Calculated properties

Compound & Symmetry & System & Theory & Remark & Result \\
\hline
bond-switching model of amorphous SiO2 at normal density & - & one H2 molecule, static geometry at the minimum-energy site of one simulation cell, centre 3.09 Å from the closest atom of the guest-free glass, closest contact H···O = 2.74 Å & r2SCAN+rVV10 & the glass is a bond-switching model & harmonic wavenumber of the guest with the glass held still (highest mode) 4350 cm-1; harmonic wavenumber of the guest with the glass held still (2nd highest mode) 220 cm-1; harmonic wavenumber of the guest with the glass held still (3rd highest mode) 190 cm-1; harmonic wavenumber of the guest with the glass held still (4th highest mode) 170 cm-1 \\
the gas-phase dissociative electron attachment e⁻ + SiCpH3 → SiH3 + Cp⁻ & - & - & ωB97M-V//ωB97X-D3(BJ) & not checked against measurements & thermochemical threshold energy at 0 K 1.22 eV \\
N in place of O at the 180° domain wall on (100) in polar orthorhombic (Pca21) HfO2 & - & with the tetragonal pattern reversed and the polar layers in register, charge -1, defect at (0.25, 0.25, 0.25) of the non-polar parent's cell, 4-fold O site, one defect per 51 Å² of wall, wall moving with oxygen crossing the cation plane & r2SCAN+rVV10 & not checked against measurements; uncorrected for its images' field, which can attract the wall & barrier for the wall to step through the defect (easier direction) 0.055 eV; barrier for the wall to step through the defect (harder direction) 0.188 eV; highest overall climb for the wall to pass the defect (easier direction) 0.254 eV; highest overall climb for the wall to pass the defect (harder direction) 0.255 eV \\
monoclinic ordered Ga0.125Al0.875N & No. 8 & antimony atom occupying an aluminum lattice site (SbAl), atomically ordered alloy, substitution at the 4b Wyckoff site, 4 neighbouring N atoms, average site–N distance 1.89 Å & DFT (r2SCAN) & - & unpaired electrons (charge +2) 0.0; unpaired electrons (charge +1) 1; unpaired electrons (charge 0) 0.0; unpaired electrons (charge -1) 1; unpaired electrons (charge -2) 0.0; local moment on the Sb atom (charge +1, in its PAW sphere) 0.15 μB \\
free pair of neutral strontium and rhenium atoms & - & lowest-energy state found, with respect to the isolated atoms & scalar-relativistic MP2 & not checked against measurements; lacks spin-orbit coupling, which matters here; far from CCSD(T), as second order isn't enough & interaction energy (1.6 Å apart) 13.86 eV \\
amorphous InGaZnO4 quenched at 3 K/ps & - & Zn atom (bonded to 3 O; to 4 O without the defect; 1.77 Å from the defect) at an O vacancy (charge 0; the missing O was bonded to 1 Ga and 3 Zn; nearest metals Ga at 1.6 Å, Zn at 1.8 Å, Zn at 1.8 Å, Zn at 3.1 Å and Ga at 3.4 Å) & LAK on r2SCAN geometries & such values missed their lab check; a learned potential made the glass & quadrupole coupling C_Q of ⁶⁷Zn 21.5 MHz \\
dissociative electron attachment to gas-phase GaFI2 yielding GaI2⁻ + F & - & - & r2SCAN-D4//ωB97X-D3(BJ) & not checked against measurements & thermochemical threshold energy at 0 K 1.96 eV \\
monoclinic hafnium(IV) oxide & No. 14 & Cr_i migration, path: the lowest for long-range travel along one line, charge +3 & DFT (r2SCAN) & a rival form or path lies close; the supercell may bias an open shell's anisotropy; not checked against measurements & lowest principal value of the saddle's elastic dipole less the ground state's orientation average (positive if it expands the crystal) 2.1 eV; middle principal value of the saddle's elastic dipole less the ground state's orientation average (positive if it expands the crystal) 14.3 eV; highest principal value of the saddle's elastic dipole less the ground state's orientation average (positive if it expands the crystal) 23.0 eV \\